With DFT-r2SCAN, we obtain for La3Ir2B2N3 (I4/mmm) a transition temperature T_c calculated with μ* set to 0.10 of 1.6 K and a transition temperature T_c calculated with μ* set to 0.16 of 0.36 K.
With r2SCAN+U, we obtain for BiCrGeO6 (P42nm) (T/K = 600) a frequency at which the normalised accumulated lattice thermal conductivity for 100 nm crystallites reaches 50% of 93 cm^-1 and a frequency at which the normalised accumulated lattice thermal conductivity for 100 nm crystallites reaches 90% of 237 cm^-1.
With r2SCAN+rVV10, we obtain for BaCuS3 (P21) (T/K = 300) a heat-carrier mean free path (median) of 30 nm, a median group velocity of heat-carrying phonons of 1.8 km/s and a median lifetime of heat-carrying phonons of 14 ps.
With HSE06 + SOC, we obtain for n-type carriers in Ag3PSe4 (Pmn21) a maximum power factor divided by relaxation time at 300 K with a Seebeck coefficient magnitude of at least 100 μV/K of 1.7 ×10¹⁰ W/(m K² s), a maximum power factor divided by relaxation time at 600 K with a Seebeck coefficient magnitude of at least 100 μV/K of 4.8 ×10¹⁰ W/(m K² s) and a maximum power factor divided by relaxation time at 900 K with a Seebeck coefficient magnitude of at least 100 μV/K of 18 ×10¹⁰ W/(m K² s).
With DFT-r2SCAN, we obtain for Sr2PO3N (Pnma) a bulk modulus (K) of 88 GPa.
With r2SCAN + SOC, we obtain for free holes in RbNdSe2 (R-3m) a maximum power factor per unit relaxation time (PF/τ) at 300 K of 4.1 ×10¹⁰ W/(m K² s), a maximum power factor per unit relaxation time (PF/τ) at 600 K of 12 ×10¹⁰ W/(m K² s) and a maximum power factor per unit relaxation time (PF/τ) at 900 K of 24 ×10¹⁰ W/(m K² s).
With r2SCAN+rVV10, we obtain for SrCaTeSe (R3m) (T/K = 600) a cutoff frequency for 50% of the phonon heat transport of 57 cm^-1 and a cutoff frequency for 90% of the phonon heat transport of 110 cm^-1.
With r2SCAN + SOC, we obtain for Ag2Se (Pnma) (remark: The undoped crystal's own electrons and holes change the coefficient by 10 μV/K or more up to 10¹⁹ per cm³ at 300 K, up to 10²⁰ at 600 K and up to 10²⁰ at 900 K, and the second set's often at heavier doping and lower temperature too. Those values hang on the gap, and on giving electrons and holes the same relaxation time. r2SCAN usually makes a gap too narrow. HSE06 gives these bands a gap of 0.28 eV) a c-axis electrical conductivity per relaxation time σ/τ of the undoped material at 300 K of 1.2 ×10¹⁸ per Ω m s, a c-axis electrical conductivity per relaxation time σ/τ of the undoped material at 600 K of 4.9 ×10¹⁸ per Ω m s and a c-axis electrical conductivity per relaxation time σ/τ of the undoped material at 900 K of 9.5 ×10¹⁸ per Ω m s.
Calculations on CaBi2PdO6 (R3) with DFT-r2SCAN yield a high-frequency dielectric constant of 6.76, a lattice contribution to the static dielectric constant of 34.0, a RI of 2.60, a refractive index anisotropy (Δn) of 0.100, a sub-bandgap reflectance of 0.197 and an α_e of 22.1 Å³ per formula unit.
With r2SCAN and HSE06, we obtain for BaIrSbO6 (P312) a maximum polar-mode LO frequency ω_LO of 686 cm^-1.
With r2SCAN+rVV10, we obtain for SrSb2O4 (C2/m) (remark: without LO-TO splitting) a maximum zone-center phonon frequency (no LO-TO splitting) of 748 cm^-1.
Calculations on Ag2CdSnTe3S (Cm) (T/K = 300) with r2SCAN+rVV10 yield a lattice contribution to the thermal conductivity parallel to a of 0.80 W m⁻¹ K⁻¹, a κ_L along b of 0.71 W m⁻¹ K⁻¹ and a lattice thermal conductivity along the c axis of 0.68 W m⁻¹ K⁻¹.